Calculated properties

[WC] Fe4Si5Ge3 (space group C2) (remark: doubtful: it includes the strain energy of another functional's geometry): energy of formation = -0.16 eV/atom
[PBEsol] NTi3Zn (space group R-3m, rhombohedral): volume = 13.4 Å³/atom
[r²SCAN] Pb4S2SeTe (space group R-3m, rhombohedral) (remark: doubtful): hole mass (harmonic mean over directions) = 0.141 m_e
[rVV10] Se10Sn4Ta (space group P-3m1, trigonal), Cl_Se center (site 2 of 5), 1 in 30: substitution energy = -1.08 eV
[MACE-MPA-0 (machine-learned potential)] Nb3Ti4 (space group P2_1/m, monoclinic), v_Ti^× center (site 2 of 4), 28-atom cell, Nb-rich: defect formation energy = 1.68 eV
[HSE06] Hf2CuGe2 (space group C2/m), (010) surface, 7.6 Å film: work function = 4.31 eV
[EV93] La4YIn5 (space group P4/mmm): density of states within about 0.2 eV of the Fermi level = 0.537 states/eV per atom
[rev-vdW-DF2] CHf2Sb (space group P6_3/mmc, hexagonal): density of states within about 0.2 eV of the Fermi level = 0.472 states/eV per atom
[PET-OMat-S (machine-learned potential)] B8FeMo6V (space group Cm, monoclinic): energy of formation = -0.50 eV/atom
[rev-vdW-DF2] In4MgSe8Sn (space group R3m, rhombohedral), v_Se^× center (next to 3 In and 1 Sn), 28-atom cell: density of states within about 0.4 eV of the Fermi level = 0.119 states/eV per atom
[PBEsol] Al8Cu3PtTi4 (space group I4/mmm, tetragonal) (remark: doubtful: the average over energy may be far from the value at the Fermi level itself, and can even change the other way): density of states within about 0.4 eV of the Fermi level = 0.482 states/eV per atom
[HSE06] PdPt3S8 (space group C2/m, monoclinic): calculated band gap = 0.00 eV
[HSEsol] Co2Pd2Ni (space group I4mm), (110) surface, 7.4 Å film: density of states within about 0.2 eV of the Fermi level = 0.186 states/eV per atom, spin polarisation near the Fermi level = -8.50 %, largest spin moment on one atom = 2.311 μB
[PET-OMat-S (machine-learned potential)] BaPdSi3 (space group I4mm, tetragonal), Sb_Si center (5-fold site), 1 in 15: substitution energy = -0.13 eV
[sX-LDA] InSbTe2 (space group R3m, rhombohedral), (11-20) surface plane, 4.3 Å film: electron affinity = 3.85 eV
[r²SCAN-L] TiCr2 (space group Fd-3m), Cu substituting for Cr, 1 in 16: density of states within about 0.4 eV of the Fermi level = 0.848 states/eV per atom
[PBEsol] CuNiSn4 (space group P4/mmm, tetragonal), Al_Sn center, 1 in 16: substitution energy = -0.23 eV
[HSE06] AgGaZn2 (space group P4/mmm, tetragonal): density of states within about 0.2 eV of the Fermi level = 0.224 states/eV per atom
[HSE06] AgAuCa6 (space group I4/mmm, tetragonal), (100) surface plane, 7.8 Å film: calculated band gap = 0.00 eV
[r²SCAN] Ca2CuZn4Si3 (space group C222), Sb substituting for Si (4-fold site), 1 in 9: density of states within about 0.4 eV of the Fermi level = 0.240 states/eV per atom
[PBEsol] Ge3La2Zn6 (space group P-62m, hexagonal), (10-10) surface plane, 13.2 Å film: density of states within about 0.2 eV of the Fermi level = 0.368 states/eV per atom
[AM05] Ag4Cu (space group P4/nmm, tetragonal), (110) surface plane, 8.1 Å film: work function = 4.12 eV
[HSE06] SrPtTeO6 (space group P312), (11-20) surface, 7.9 Å film: calculated smallest direct gap = 2.068 eV
[SOGGA] PtTe, (101) film, about 14 Å thick, with Se for the outermost Te: ionization energy = 5.03 eV